We ran DFT-r2SCAN on ZnBeSe2 (space group Pmc21) and found that its powder d is 6.47 pm/V, its largest d with pump and harmonic polarised alike is 13.9 pm/V and its Miller ratio is 0.054 pm/V.
We ran DFT-r2SCAN on Sr2SnSeS3 (space group Ama2) and found that its powder d is 11.6 pm/V, its largest d with pump and harmonic polarised alike is 19.0 pm/V and its Miller ratio is 0.182 pm/V.